Calculated properties

GGA-PBEsol predicts that GaPt2Ca2 (space group Immm, orthorhombic) has a lowest optical phonon at the zone centre (negative if imaginary) of 89.86 cm⁻¹, an electron-phonon coupling constant λ of 0.337 and an electrons' mean free path at 300 K of 9.194 nm.
r²SCAN predicts that Cs2Ga2SeTe3 (space group C2) has a lowest optical phonon at the zone centre (negative if imaginary) of 28.33 cm⁻¹, a mean electronic relative permittivity of 5.936 and a long-wavelength refractive index (mean over directions) of 2.436.
GGA-PBEsol predicts that Ga2CdZn3P2N8 (space group P1, triclinic) has a mean electron effective mass of 0.28 electron masses.
GGA-PBEsol gives ordered InP0.2As0.8 (space group Imm2, orthorhombic) (remark: without LO-TO splitting) a highest zone-center phonon frequency of 307 cm⁻¹.
rVV10 gives Sn3TaSe8 (space group P2/m, monoclinic) a formation energy of -0.40 eV per atom.
r²SCAN predicts that KTlSeS (space group Ima2) (remark: without LO-TO splitting) has a highest zone-center phonon frequency of 272 cm⁻¹.
GGA-PBEsol gives AlBNP (space group P3m1, trigonal) (biaxially strained by -1.5% in the (0001) plane) an energy relative to the unstrained cell of 7.310 meV/atom and a mean in-plane stress, positive in tension of -6.940 GPa.
r²SCAN predicts that AlGaB2As4 (space group Amm2, orthorhombic) has a hole mass (harmonic mean over directions) of 0.194 m_e.